diffusion of the pair of substitutional Ti and a vacancy on Ru sites along the Σ3 (111)[1-10] symmetric tilt grain boundary in CsCl-type RuAl was studied in DFT (PBEsol) (remark: not checked against measurements; the defect's lowest form includes an antisite, and might come apart; not relaxed in its magnetic state), where its segregation energy relative to the same defect in bulk RuAl (negative = favourable) equals -1.32 eV.